When Co substituting for Pt (Co_{Pt}) (10-fold site) in YScPt₂ (P2₁/m) (1/16 substitution) is calculated with r²SCAN, the electronic DOS in a window of about ±0.4 eV centered on the Fermi energy is 0.529 states/eV per atom. When Pb substituting for Ga in La2Ag3GaAl4 (P-4m2) (1 in 4) is calculated with r²SCAN+SOC (remark: doubtful: it includes the strain energy of another functional's geometry), the substitutional energy is 0.58 eV. We ran MS1 on CsCdAs (P4/nmm) and found that its conduction-band effective mass is 0.22 m₀. We ran GGA-PBEsol on the (100) surface of NaHgPS4 (I-4) (6.3 Å film) and found that its mean nearest-neighbour distance is 2.196 Å, its slab thickness between the outermost nuclei is 5.285 Å and its shortest interatomic distance is 1.981 Å. When Ba₃Ga₄Si₂ (C2/m) is calculated with LDA (remark: doubtful: it includes the strain energy of another functional's geometry), the formation energy per atom is -0.49 eV atom⁻¹. When the (110) surface plane of SrZrPt₂ (P4/mmm) (12.0 Å thick layer) is calculated with HISS (remark: doubtful: it includes the strain energy of another functional's geometry), the surface energy is 0.92 J/m². We ran TASK on Pb substituting for Nb (Pb_{Nb}) in ilmenite-type LN (R3̄) (1/8 substitution) and found that its net magnetic moment of the simulation cell (spin only) is 1 μ_B and its largest local magnetic moment (spin contribution) is 0.153 μ_B. When Ge substituting for In in BaIn2Sb (P4mm) (1 in 16) is calculated with GGA-PBEsol, the electronic DOS in a window of about ±0.4 eV centered on the Fermi energy is 0.337 states/eV per atom. We ran r²SCAN on the (010) surface plane of Ag₃InSn₂ (Cmcm) (4.3 Å thick layer) and found that its mean nearest-neighbour distance is 2.758 Å, its slab thickness between the outermost nuclei is 4.547 Å and its shortest interatomic distance is 2.654 Å. We ran GGA-PBEsol on the (001) surface plane of KSmF₄ (Pnma) (15.3 Å thick layer) and found that its mean nearest-neighbour distance is 2.348 Å, its slab thickness between the outermost nuclei is 13.47 Å and its shortest interatomic distance is 2.225 Å. When BaRh₂B₂ (I4/mmm) is calculated with HISS+SOC, the calculated Eg is 0.00 eV. When BaSr2AlO4F (I4/mcm) is calculated with HSE, the unit-cell edge length a is 6.902 Å and the cell parameter along the c axis is 11.20 Å. We ran mTASK on Pt substituting for Co (Pt_{Co}) in Ru₂IrCo (P6̄m2) (x_Pt = 25%) (remark: doubtful) and found that its net magnetic moment of the simulation cell (spin only) is 6.657 μ_B. When HfTiMnRh (P4mm) is calculated with GGA-PBEsol, the ΘD (elastic) is 369.9 K. When D022 tantalum trialuminide is calculated with r²SCAN-L, the electronic DOS in a window of about ±0.4 eV centered on the Fermi energy is 0.179 states/eV per atom. We ran HSE on Ni2Si (P4/nmm) and found that its calculated Eg is 0.00 eV. When Ni2Si (Pnma) is measured, the band gap is 0 eV (metallic, no gap).